Computed values

When a Ga atom (neighbours O at 1.90, 1.91, 1.95 and 2.04 Å; H at 1.58 Å; nearest metal Ga at 2.81 Å; 1.58 Å from the defect) at interstitial H (charge -1; as H on metal; nearest metals Ga at 1.6 Å, Zn at 2.0 Å, Zn at 2.4 Å, Ga at 3.1 Å and Zn at 3.1 Å) in amorphous phase of InGaZnO₄ (3 K/ps quench) is calculated with DFT-r2SCAN (remark: not checked against measurements; a learned potential made the glass; usually not the lowest form at this charge; without the cell's charged background, about 0.2 eV higher per unit of positive charge; with the core hole its sign may differ), the initial-state ΔBE(Ga 1s) vs. the Ga mean in the defect-free film is -0.22 eV and the Ga 1s binding energy shift without final-state effects, relative to the same atom in the absence of the defect is -0.28 eV.